| compound | symmetry | theory | remark | highest-frequency Γ mode without LO–TO splitting [cm⁻¹] |
|---|---|---|---|---|
| HfTaGaC | P-3m1 | SevenNet-0 (machine-learned potential) | without LO-TO splitting | 571 |
| LaAgO | P4/nmm | MACE-MPA-0 (machine-learned potential) | without LO-TO splitting | 404 |
| CuAu2Te4 | C2/m | PET-OMAD-S (machine-learned potential) | without LO-TO splitting | 165 |
| ScHfN2 | R-3m | DFT-PBEsol | without LO-TO splitting | 593 |
| Ti2Ir | I4/mmm | DFT-PBEsol | without LO-TO splitting | 360 |
| BaInAlTe4 | P4/nbm | SevenNet-l3i5 (machine-learned potential) | without LO-TO splitting | 291 |
| Ca2MgAu | P4/mmm | PET-OMAD-S (machine-learned potential) | without LO-TO splitting | 195 |
| In2B2PAs3 | Cm | DFT-PBEsol | without LO-TO splitting | 610 |